First-principles data

We ran HSE06 ΔSCF on r2SCAN+rVV10 geometries on a C atom (in C2H5; bonded to 2 H and C, and to Si of the surface) of reacted ZnEt2 (split into C2H5Zn (on Ge) and C2H5 (on Si)) on Si0.5Ge0.5(100)-(2×1), with one H on each dimer atom (coverage 0.82 per nm²) (remark: its lab check passed, but had no case like this; one random arrangement of the alloy; other products may be lower) and found that its C 1s XPS peak position on a binding-energy scale zeroed at the adsorbate-free surface's vacuum level and calibrated with one measured line is 289.03 eV. When single Fe atom on freestanding monolayer 1H-WSe2 with one W and three adjacent Se atoms removed from the upper face is calculated with HSE06+rVV10 on r2SCAN+rVV10 geometries (remark: the same calculation in r2SCAN+rVV10 missed its lab check; the top is a crossing of two electronic states), the ETS − E_free atom for penetration through the sheet is -4.10 eV and the energy change from an adatom on the pristine sheet to the transition state for crossing the sheet is -3.76 eV. We ran B3LYP-D4/C-PCM on the second intermediate in the aqueous cleavage of the Si-Si bond of SiH(OH)-Si on an edge of a ten-atom cage cut from silicon and capped with H, as on a (100) face (a cluster model of silicon) by OH⁻ (3 further explicit waters, etchant at 1 mol/L, associative path; at this point: with the bond broken and a new group on the center) and found that its Si–Si_LG distance (LG: leaving group) is 4.359 Å. When the gas-phase reaction P(tBu)3 → PH(tBu)2 + Me2C=CH2 is calculated with r2SCAN-D4//PBE0-D3(BJ) (remark: not checked against measurements), the reaction enthalpy at 298 K is 31.8 kJ/mol. We ran RPBE-D3//r2SCAN+rVV10 on adsorbed MoOCl4 on the hydroxylated (-111) surface of monoclinic HfO2, with 2.3 terminal and 2.3 bridging OH groups per nm² (0.76 intact molecules per nm²) (remark: not checked against measurements; partly dissociated, with a bond stretched by over 18%; a bond of the surface opens) and found that its ΔE_ads (negative means binding) is -2.20 eV. When the band of the antisymmetric C-H stretch of CH3 bonded to N (the 2nd highest in wavenumber of 4 such; one mode per cell) at the reacting site after the step Hf(NEtMe)4 → Hf(NEtMe)3* + NEtMe* on bare α-quartz SiO2(0001), closed by siloxane bridges (lateral cell size 1.4 nm²) is calculated with r2SCAN+rVV10 (remark: the product may have lower forms), the d_avg of the bonds involved in the stretching mode is 1.086 Å and the k∥ (Cartesian, interatomic, along the bond) is 31.4 eV/Å². We ran transition-state theory on r2SCAN-D4//PBE0-D3(BJ) on the gas-phase reaction Ge(OiPr)2 → GeH(OiPr) + Me2CO (remark: not checked against measurements; the saddle lies below the separated products) and found that its decadic logarithm of k∞ in s⁻¹ at a temperature of 200 °C is 0.3, its decadic logarithm of k∞ in s⁻¹ at a temperature of 300 °C is 2.6 and its decadic logarithm of k∞ in s⁻¹ at a temperature of 400 °C is 4.3. When the gas-phase dissociative ionization e⁻ + Mg(NH2)(OiPr) → Mg(OiPr) + NH2⁺ + 2 e⁻ is calculated with CCSD(T)//ωB97X-D3(BJ) (remark: not checked against measurements), the thermochemical threshold at 0 K is 14.70 eV. We ran RPBE//rev-vdW-DF2 on the reaction SiHCH3* → CH3* + SiH* on Si-terminated IrSi(011) (axes b < a < c) and found that its activation energy from the adsorbed reactant is 0.88 eV. We ran r2SCAN-D4//ωB97X-D3(BJ) on the gas-phase electron–Se(CF3)Cl collision process yielding the Se(CF3)⁺ fragment ion, a neutral Cl atom and 2 free electrons (remark: not checked against measurements) and found that its thermochemical threshold at 0 K is 12.51 eV. When a neutral Zn atom on Ga's site in clean GaAs(001)-c(4×4)α surface (1.28 nm² slab cell) is calculated with HSE06-D3(BJ)//r2SCAN+rVV10 (remark: r2SCAN+rVV10 missed its lab check; may include the trapping of the dopant's carrier), the segregation energy from layer 9 to the surface layer, negative if favorable is -0.57 eV, the segregation energy from the ninth atomic layer to the third atomic layer (negative if favourable) is -0.37 eV, the segregation energy from the ninth atomic layer to the fifth atomic layer (negative if favourable) is -0.04 eV and the segregation energy from the ninth atomic layer to the seventh atomic layer (negative if favourable) is -0.01 eV. We ran PBEsol ΔSCF on r2SCAN+rVV10 geometries on a Cl atom (bonded to Hf) of intact adsorbed HfCl4 on bare C54-TiSi2(001) (coverage 0.64 per nm²) (remark: not checked against measurements; the thin slab distorts; the surface is metastable, as it has a lower form; partly dissociated, with a bond stretched by over 18%) and found that its Cl 2p3/2 core-electron binding energy shift (ΔCEBE) relative to Cl bound to Hf in an isolated HfCl4 molecule once the adsorbate-free substrate's work function is added is -3.82 eV. When thermal ALD of Cu on Cu(111) from Cu(dmap)2, then N2H4 (doses: 10 Pa for 2 s then 100 Pa for 10 s, with 5 s purges, dmap: 1-dimethylamino-2-propoxide) is calculated with a mean-field microkinetic model on optB88-vdW//rev-vdW-DF2 (worse than guessing on published processes) (remark: this model missed its lab check; the precursor already loosens a ligand as it lands; the model has no sink for the precursor's carbon, so any that stays limits growth; unlimited, CVD-like growth from an endless supply of gas), the net per-cycle Cu growth at 100 °C is 88 atoms/nm², the net per-cycle Cu growth at 200 °C is 8300 atoms/nm², the net per-cycle Cu growth at 300 °C is 120000 atoms/nm² and the net per-cycle Cu growth at 400 °C is 120000 atoms/nm². When SiMe3(OH) adsorbed on bare W(110) (coverage 0.88 per nm², intact) is calculated with r2SCAN+rVV10, the Q_Bader(adsorbate), net is -0.02 e and the change in surface work function due to the adsorbate is -1.12 eV. When a Cl atom (bonded to 3 Ir of the surface) of reacted SiCl4 (split into Cl3Si (on Ir) and Cl (on Ir)) on clean Ir(111) (coverage 0.98 × 10¹⁴ cm⁻²) is calculated with RPBE ΔSCF on r2SCAN+rVV10 geometries (remark: its lab check passed, but had no case like this; other products may be lower), the Cl 2p3/2 binding energy (referenced to the Fermi level, calibrated to one measured line) is 198.84 eV. When an O atom (neighbours Ga at 1.78 Å (which has 3 O), Zn at 1.93 Å (4 O), Zn at 1.99 Å (4 O); 2.95 Å from the defect) at an O vacancy (charge +1; the missing O was bonded to 2 Ga and 1 Zn; nearest metals Ga at 1.7 Å, Ga at 1.7 Å, Zn at 2.2 Å, Zn at 2.7 Å and Zn at 3.6 Å) in amorphous gallium-zinc oxide (1:2 Ga:Zn) is calculated with r2SCAN (remark: not checked against measurements; a learned potential made the glass; this form is never the stable one in HSE06), the Fermi contact coupling A_iso of ¹⁷O is -20.5 MHz, the ¹⁷O HFC tensor principal value of least magnitude is -8.4 MHz, the intermediate-magnitude ¹⁷O A-tensor principal component is -8.8 MHz and the largest-magnitude ¹⁷O A-tensor principal component is -44.3 MHz. We ran PBEsol on the N-decorated (10-11)[1-210] symmetric tilt grain boundary in hcp Ru (solute coverage 1.52 atoms/nm²) (remark: the same calculation in r2SCAN missed its lab check) and found that its lowest segregation energy E_seg,min with respect to the most stable solute site in bulk Ru (negative if bound) is -0.70 eV. We ran rev-vdW-DF2//r2SCAN+rVV10 on the reaction Si-H* + Ru(cymene)(chd) → Si-Ru(cymene)(chd·H)* (Ru(cymene)(chd) = (1,3-cyclohexadiene)(p-cymene)ruthenium) on Si(100)-(2×1), with one H on each dimer atom (1.18 nm² cell) (remark: r2SCAN+rVV10 missed its lab check on barriers; a lower path may exist; crowded by its periodic images; the saddle covers only part of the step) and found that its energy barrier with respect to the adsorbed state is 1.42 eV. When (CH3)3CNH2 on Al-terminated Al3Ta(110) is calculated with detailed balance with unit sticking on rev-vdW-DF2 (remark: this method missed its lab check on binding energies), the log10 k_des (s⁻¹) at 200 °C is 5.7, the log10 k_des (s⁻¹) at 300 °C is 7.7 and the log10 k_des (s⁻¹) at 400 °C is 9.0. We ran r2SCAN with half a core hole on an O atom (of a hydroxyl; neighbours Zn at 1.97 Å (which has 4 O), Zn at 2.07 Å (4 O), Zn at 2.15 Å (4 O); H at 1.006 Å; 1.01 Å from the defect) at interstitial H (charge +1; as a hydroxyl; nearest metals Zn at 2.4 Å, Zn at 2.5 Å, Zn at 2.6 Å, In at 2.7 Å and Zn at 2.8 Å) in amorphous indium-zinc oxide (1:3 In:Zn) (spectral broadening 1 eV, measured ZnO peak used as the energy calibration standard) (remark: such values missed their lab check; a learned potential made the glass; includes a lasting rearrangement of the glass) and found that its oxygen K-edge XAS onset (0.25 Mb cross-section threshold) is 533.41 eV, its O K-edge XAS centroid (528–548 eV) is 539.98 eV and its photon energy at the only peak of the oxygen K-edge X-ray absorption spectrum is 539.8 eV. We ran ωB97M-V//ωB97X-D3(BJ) on gaseous Si(allyl)F3 (name: (allyl)trifluorosilane) (remark: not checked against measurements) and found that its vertical ionization energy is 10.02 eV and its IP_ad is 9.47 eV. When the aqueous cleavage of the Si-Br bond of Si(SiH3)3-Br (a cluster model of silicon after a halogen's etch) by HF (3 further explicit waters, etchant at 1 mol/L, associative path) is calculated with ωB97M-V/SMD//B3LYP-D4 (remark: this method missed its lab check; rough, as its top isn't a saddle), the ΔE‡_elec(gas) contribution to ΔG‡ (25 °C) is 149.2 kJ/mol, the continuum solvation contribution to the Gibbs energy of activation at 25 °C is -102.0 kJ/mol, the ΔZPE‡ at 25 °C is -3.3 kJ/mol, the thermal enthalpy component of the free energy barrier at 25 °C is 0.3 kJ/mol and the -TΔS term in the Gibbs free energy barrier at 25 °C is -3.8 kJ/mol. We ran r2SCAN on an O atom (bonded to 1 In, 1 Ga and 1 Zn; 3.26 Å from the defect) at an O vacancy (charge +2; the missing O was bonded to 2 In and 2 Ga; nearest metals In at 2.3 Å, Ga at 2.5 Å, In at 2.6 Å, Ga at 3.0 Å and Ga at 3.3 Å) in amorphous InGaZnO4 with a low mass density of 5.53 g cm⁻³ (remark: not checked against measurements; a learned potential made the glass; without the cell's charged background, about 0.2 eV higher per unit of positive charge; with the core hole its sign may differ) and found that its initial-state oxygen 1s core-electron binding energy minus its mean value in the film without defects is 0.07 eV and its initial-state O 1s core-level binding energy shift relative to the same atom in the defect-free structure is 0.11 eV. When the reaction Si-O + NH3 → Si-NH2 + H-O of one molecule with one Si-O bond in amorphous SiO_x (x = 1.75) in a supercell of composition Si40O70 (single site chosen for a low-energy product: bond length 1.63 Å, Si under attack with 4 O neighbors, departing O with 2 Si neighbors and a bond angle of 139°) is calculated with rev-vdW-DF2 on r2SCAN+rVV10 geometries (remark: not checked against measurements; the glass is a bond-switching model), the pre-reactive complex energy relative to the separated reactants (free molecule and empty glass) is -0.35 eV.